Calculated properties

crystal  system  functional  remark  result
bare Ru(0001)  C atom (bonded to 2 C, and to 3 Ru of the surface; one of 2 alike) of intact adsorbed 3-hexyne, coverage 0.99 per nm²  r²SCAN ΔSCF on r²SCAN+rVV10 geometries  its lab check passed, but had no case like this  C 1s XPS peak position on a Fermi-referenced binding-energy scale calibrated with one measured line 284.01 eV
hydroxylated alpha-phase Al2O3 (0001) with 15.3 × 10¹⁴ bridging OH groups per cm²  C atom (bonded to 3 H and C; one of 2 alike) of intact adsorbed AlMe2(OiPr), surface coverage 0.73 nm⁻²  HSE06 ΔSCF on r²SCAN+rVV10 geometries  its lab check passed, but had no case like this  EB(C 1s) (adsorbate-free surface E_vac = 0, calibrated to one experimental line) 288.92 eV
clean monoclinic HfO2(-111) surface  C atom (bonded to 3 H and Ga, and to Hf of the surface) of intact adsorbed GaMe3, surface coverage 0.76 nm⁻²  r²SCAN ΔSCF on r²SCAN+rVV10 geometries  its lab check passed, but had no case like this  EB(C 1s) (adsorbate-free surface E_vac = 0, calibrated to one experimental line) 288.63 eV
TiN(100) (clean surface)  C atom (in CH3O2S; bonded to 3 H and S) of reacted MeSO3H (split into CH3O2S (on Ti) and OH (on Ti)), surface coverage 0.86 nm⁻²  PBEsol ΔSCF on r²SCAN+rVV10 geometries  its lab check passed, but had no case like this; other products may be lower; the hole is probably overscreened in this small cell  C 1s XPS peak position on a Fermi-referenced binding-energy scale calibrated with one measured line 285.89 eV
AlN(10-10) with coadsorbed NH2 and H, one on each first-layer Al and N atom, respectively  C atom (in C6H18HfN3; bonded to 3 H and N; one of 6 alike) of the adsorbed product of the step N-H* + Hf(NMe2)4 → N-Hf(NMe2)3* + HNMe2, surface coverage 1.08 nm⁻²  PBEsol ΔSCF on r²SCAN+rVV10 geometries  its lab check passed, but had no case like this; the product may have lower forms  EB(C 1s) (adsorbate-free surface E_vac = 0, calibrated to one experimental line) 289.38 eV
dehydrated amorphous SiO2 with strained, exposed Si sites and 1.4 free OH/nm²  C atom (bonded to 3 C and Ru; one of 3 alike) of intact adsorbed (2,4-dimethylpentadienyl)(ethylcyclopentadienyl)ruthenium, surface coverage 0.69 nm⁻²  HSE06 ΔSCF on r²SCAN+rVV10 geometries  its lab check passed, but had no case like this; one small patch, and a learned potential made the glass; the surface is metastable, as it has a lower form  EB(C 1s) (adsorbate-free surface E_vac = 0, calibrated to one experimental line) 292.09 eV
bare Mo(110) surface  C atom (bonded to 3 H and C) of intact adsorbed BuSH, surface coverage 0.89 nm⁻²  PBEsol ΔSCF on r²SCAN+rVV10 geometries  its lab check passed, but had no case like this; at best metastable, as a reacted form is lower; the hole is probably overscreened in this small cell  C 1s XPS peak position on a Fermi-referenced binding-energy scale calibrated with one measured line 284.96 eV
gaseous bis(ethylcyclopentadienyl)ruthenium (Ru(EtCp)2)  C atom (bonded to 2 H and 2 C; one of 2 alike), single molecule in vacuum  r²SCAN ΔSCF on r²SCAN+rVV10 geometries  its lab check passed, but lacked some of these elements  C 1s core ionization energy (vacuum-level reference, calibrated using one measured peak) 290.43 eV; C 1s binding energy shift relative to C bonded to 4 H in gas-phase CH4 -0.41 eV; C 1s BE shift, initial-state part (reference: C bonded to 4 H in gas-phase CH4) 0.66 eV; final-state term of ΔBE(C 1s) vs. gas-phase CH4 (reference C bonded to 4 H) -1.07 eV